Simulation summary

DFT-PBEsol run on Y2FeGa6 intermetallic (Fm-3m, cubic) finished: unit-cell edge length a = 8.563 angstrom, crystal density = 6.898 g/cm^3, average distance from each atom to its closest neighbor = 2.529 angstrom, average distance d_avg from Ga to the 5 nearest atoms = 2.624 angstrom
DFT-r2SCAN run on In6AlP5Sb2 (P1, triclinic), Ge-for-Sb substitution (Ge_{Sb}) (site 1 of 2), 1 in 4 (remark: doubtful) finished: total spin moment per cell = 0.333 Bohr magnetons, maximum local spin moment = 0.085 Bohr magnetons
DFT-HSE06 run on hafnium tantalum niobium carbide HfTaNb2C4 (R3m, rhombohedral) finished: electronic density of states near the Fermi level (within about 0.4 eV) = 0.252 states/eV per atom
DFT-HSE06 run on zinc indium aluminum oxide Zn2InAl3O8 (R-3m, rhombohedral), neutral Zn antisite on the Al site (Zn_{Al}), 28-atom cell finished: computed largest eigenvalue gap in the neighborhood of the Fermi level = 3.490 eV, computed energy of the lowest unoccupied state relative to the highest occupied state = 0.000 eV, total spin moment per cell = 1 Bohr magnetons, maximum local spin moment = 0.200 Bohr magnetons
DFT-HSE06 run on lead oxide Pb3O4 (P4_2/mbc, tetragonal), Al-for-Pb substitution (Al_{Pb}) (3-fold site), 1 in 12 finished: ΔE_sub = -2.9 eV
DFT-PBEsol run on copper iron antimonide CuFeSb, (100) slab, about 8 Å thick, with Ag for the outermost Cu finished: average distance from each atom to its closest neighbor = 2.524 angstrom, vertical distance between the top and bottom atoms = 6.413 angstrom, distance from a substituted site to the nearest host atom in the film = 2.712 angstrom
DFT-r2SCAN run on ZnAlPS, (11-20) slab, about 13 Å thick (on the ordered crystal's own axes), with Sb for the outermost P finished: CBM depth below vacuum = 3.8 eV
PBEsol+D3(BJ) run on lead cadmium iodide Pb2CdI6 (P-31m, trigonal), freestanding sheet, 1 layer finished: CBM depth below vacuum = 3.8 eV
DFT-HSE06 run on Sc4IrCo2 intermetallic (R-3m, rhombohedral) finished: electronic density of states near the Fermi level (within about 0.2 eV) = 0.557 states/eV per atom
DFT-HSE06 run on rubidium silver chloride Rb2AgCl7 (C2/m, monoclinic), (010)-oriented surface, 6.9 Å film finished: computed minimum direct band gap = 1.964 eV
DFT-PBEsol run on magnesium lead tin sulfide Mg2Pb2SnS5 (R3m, rhombohedral) finished: formation energy per atom = -0.9 eV per atom
DFT-r2SCAN run on calcium yttrium hafnium arsenide CaY2HfAs4 (P2/m, monoclinic), Bi-for-Ca substitution (Bi_{Ca}), 1 in 4 finished: electronic density of states near the Fermi level (within about 0.4 eV) = 0.127 states/eV per atom
HISS run on RbNa2Bi intermetallic (Fm-3m, cubic), (110)-oriented surface, 11.3 Å film finished: CBM depth below vacuum = 2.4 eV
HISS run on hafnium zirconium carbide Hf3ZrC4 (P4/mmm, tetragonal), neutral interstitial H (H_{i}), 32-atom cell finished: electronic density of states near the Fermi level (within about 0.4 eV) = 0.088 states/eV per atom
DFT-HSE06 run on Au8Ga3Sn2 intermetallic (C2/m, monoclinic), Ge-for-Ga substitution (Ge_{Ga}) (8-fold site), 1 in 6 finished: electronic density of states near the Fermi level (within about 0.4 eV) = 0.258 states/eV per atom
DFT-r2SCAN run on Rb2PdI6 (Fm-3m), Cs substituting for Rb, 1 in 8 finished: ΔE_sub = -0.2 eV
HSE06+D3(BJ) run on indium gallium selenide In3GaSe4 (P-1, triclinic) finished: computed largest eigenvalue gap in the neighborhood of the Fermi level = 0.776 eV, computed energy of the lowest unoccupied state relative to the highest occupied state = 0.776 eV
Stillinger-Weber (force field) run on Hg8S6TeSe (Pm, monoclinic) finished: isotropic shear modulus μ (Hill approximation) = 21.85 GPa, Hill Young's modulus EH = 58.68 GPa, ω_max(Γ) of the simulation cell = 346.1 1/cm, Hg4S3Se–Hg4S3Te mixing energy (Pmn21 endmembers as reference) = 1.532 meV per atom, Poisson's ratio νH in the Hill approximation = 0.343, isotropic aggregate VP = 3.408 km s⁻¹
DFT-r2SCAN run on AgCu2PSe4(100) surface (I-42m, tetragonal), 11.4 Å film finished: specific surface energy = 0.4 J/m^2
HISS run on BaPdSn intermetallic (P2_13, cubic), (001)-oriented surface, 10.6 Å film (remark: doubtful: it includes the strain energy of another functional's geometry) finished: specific surface energy = 0.8 J/m^2
DFT-HSE06 run on iridium nickel oxide IrNiO4 (P2/c, monoclinic) finished: computed energy band gap = 0.0 eV
rev-vdW-DF2 run on indium gallium aluminum arsenide InGa3Al2As6 (C2, monoclinic), Zn-for-Ga substitution (Zn_{Ga}) (site 1 of 2), 1 in 12 (remark: doubtful: it includes the strain energy of another functional's geometry) finished: ΔE_sub = 0.6 eV
DFT-HSE06 run on Ge5Si3C6 (P1, triclinic), neutral Ge self-interstitial (Ge_{i}), 28-atom cell, from the pure elements (remark: doubtful: it includes the strain energy of another functional's geometry) finished: defect formation energy = 4.7 eV
HSE06+D3(BJ) run on gallium selenide GaSe (C2/m, monoclinic), freestanding sheet, 2 layers finished: CBM depth below vacuum = 3.4 eV; vs experiment: GaSe (phase not stated): electron affinity 3.35 eV
DFT-r2SCAN run on LaY2PS2 (P1, triclinic) finished: volume per atom = 23 A^3/atom
MGGAC run on Sc5Pt4Sn (P4/mmm), (101) surface, 12.8 Å film finished: vacuum work function = 3.8 eV
PET-OMat-S (machine-learned potential) run on Ni6Zn8Ga intermetallic (R-3, rhombohedral) finished: elastic constant C44 = 32.79 GPa, Poisson's ratio νH in the Hill approximation = 0.337, isotropic aggregate VP = 4.681 km s⁻¹, transverse wave speed cT in a polycrystalline solid = 2.319 km s⁻¹, elastic Debye temperature θD = 321.4 K
DFT-r2SCAN run on RbNbCl6 (R-3) finished: computed minimum direct band gap = 2.612 eV
DFT-PBEsol run on MoPd2Au2 intermetallic (P-3m1, trigonal), (10-10)-oriented surface, 9.7 Å film finished: vacuum work function = 4.9 eV
DFT-PBEsol run on Sc3Pd2Cu intermetallic (P-3m1, trigonal) finished: electronic density of states near the Fermi level (within about 0.4 eV) = 0.739 states/eV per atom
DFT-PBEsol run on vanadium gallium boride V2GaB (R3m, rhombohedral) finished: electronic density of states near the Fermi level (within about 0.4 eV) = 0.495 states/eV per atom
DFT-HSE06 run on lanthanum scandium oxide LaSc3O6 (R3, rhombohedral), Lu-for-La substitution (Lu_{La}), 1 in 4 finished: computed largest eigenvalue gap in the neighborhood of the Fermi level = 6.049 eV, computed energy of the lowest unoccupied state relative to the highest occupied state = 6.049 eV